* Cl-terminated α-cristobalite SiO2(101) (4.9 Cl nm⁻²), etch step (*O)SiCl3 + HCl(g) → *OH + SiCl4(g) (HCl breaking the last Si-O back bond; once the site has reacted with 2 HCl), supercell cross-section 1.63 nm²: HSE06-D3(BJ)//r2SCAN+rVV10 with a CCSD(T) cluster correction (remark: r2SCAN+rVV10 missed its lab check on barriers) activation barrier (from the adsorbed state) 1.70 eV, transition-state energy (relative to the separated reactants) 1.48 eV, reverse barrier (from the adsorbed products) 1.32 eV, overall barrier (largest rise from any state to a later one, desorption included) 1.70 eV
* otherwise H-passivated Ge(001)-2×1 surface, reaction GeH3Cl(g) → GeH3* + Cl* (dissociative adsorption) at the two atoms of one dimer (bare Ge and bare Ge), periodic surface cell, 2.56 nm²: r2SCAN+rVV10 (remark: this method missed its lab check on barriers) activation barrier (from the adsorbed state) 0.45 eV, transition-state energy (relative to the separated reactants) -0.18 eV, reverse barrier 1.85 eV, overall barrier (largest rise from any state to a later one) 0.45 eV